Cd–I pair (neutral atoms, isolated), vs. Ecm, classical scattering on the repulsive part of V(r), lowest state found by scalar-relativistic MP2 (remark: not checked against measurements; less sure, as one determinant describes the pair poorly) -> momentum-transfer cross section (at 300 eV) 3.62 Å²
an isolated pair of neutral Ar and Rb atoms, lowest electronic state found, classical scattering by the repulsive part of the potential, by centre-of-mass energy by scalar-relativistic PBE0 (remark: not checked against measurements) -> momentum-transfer cross section (at 100 eV) 4.53 Å², momentum-transfer cross section (at 300 eV) 2.54 Å², momentum-transfer cross section (at 1000 eV) 1.19 Å², momentum-transfer cross section (at 3000 eV) 0.570 Å²
Se–Kr pair (neutral atoms, isolated), vs. Ecm, classical scattering on the repulsive part of V(r), lowest state found by scalar-relativistic PBE0 (remark: not checked against measurements) -> momentum-transfer cross section (at 100 eV) 4.53 Å², momentum-transfer cross section (at 300 eV) 2.74 Å², momentum-transfer cross section (at 1000 eV) 1.45 Å², momentum-transfer cross section (at 3000 eV) 0.762 Å²
Zn–Nb pair (neutral atoms, isolated), vs. Ecm, classical scattering on the repulsive part of V(r), lowest state found by scalar-relativistic MP2 (remark: not checked against measurements; less sure, as one determinant describes the pair poorly) -> momentum-transfer cross section (at 100 eV) 4.09 Å²
Na–Al pair (neutral atoms, isolated), vs. Ecm, classical scattering on the repulsive part of V(r), lowest state found by scalar-relativistic CCSD(T) (remark: not checked against measurements) -> momentum-transfer cross section (at 100 eV) 2.31 Å², momentum-transfer cross section (at 300 eV) 1.31 Å², momentum-transfer cross section (at 1000 eV) 0.529 Å², momentum-transfer cross section (at 3000 eV) 0.211 Å²
Si–Hf pair (neutral atoms, isolated), vs. Ecm, classical scattering on the repulsive part of V(r), lowest state found by scalar-relativistic CCSD(T) (remark: not checked against measurements; less sure, as one determinant describes the pair poorly) -> momentum-transfer cross section (at 100 eV) 3.96 Å², momentum-transfer cross section (at 300 eV) 2.41 Å², momentum-transfer cross section (at 1000 eV) 1.23 Å²
Mn–Tc pair (neutral atoms, isolated), vs. Ecm, classical scattering on the repulsive part of V(r), lowest state found by scalar-relativistic PBE0 (remark: not checked against measurements) -> momentum-transfer cross section (at 100 eV) 3.53 Å², momentum-transfer cross section (at 300 eV) 2.32 Å², momentum-transfer cross section (at 1000 eV) 1.35 Å², momentum-transfer cross section (at 3000 eV) 0.711 Å²
Cr–Mo pair (neutral atoms, isolated), vs. Ecm, classical scattering on the repulsive part of V(r), lowest state found by scalar-relativistic CCSD(T) (remark: not checked against measurements; less sure, as one determinant describes the pair poorly) -> momentum-transfer cross section (at 100 eV) 3.49 Å², momentum-transfer cross section (at 300 eV) 2.31 Å², momentum-transfer cross section (at 1000 eV) 1.34 Å², momentum-transfer cross section (at 3000 eV) 0.693 Å²
an isolated pair of neutral Ge and La atoms, lowest electronic state found, classical scattering by the repulsive part of the potential, by centre-of-mass energy by scalar-relativistic ωB97M-V (remark: not checked against measurements) -> momentum-transfer cross section (at 100 eV) 5.06 Å², momentum-transfer cross section (at 300 eV) 3.11 Å², momentum-transfer cross section (at 1000 eV) 1.71 Å², momentum-transfer cross section (at 3000 eV) 0.901 Å²
I–Lu pair (neutral atoms, isolated), vs. Ecm, classical scattering on the repulsive part of V(r), lowest state found by scalar-relativistic MP2 (remark: not checked against measurements) -> momentum-transfer cross section (at 100 eV) 5.85 Å², momentum-transfer cross section (at 300 eV) 3.69 Å²
H–La pair (neutral atoms, isolated), vs. Ecm, classical scattering on the repulsive part of V(r), lowest state found by scalar-relativistic CCSD(T) (remark: not checked against measurements; less sure, as one determinant describes the pair poorly) -> momentum-transfer cross section (at 3000 eV) 0.0738 Å²
an isolated pair of neutral Rh and Pb atoms, lowest electronic state found, classical scattering by the repulsive part of the potential, by centre-of-mass energy by scalar-relativistic MP2 (remark: not checked against measurements; far from CCSD(T), as second order isn't enough) -> momentum-transfer cross section (at 100 eV) 5.68 Å², momentum-transfer cross section (at 300 eV) 3.74 Å²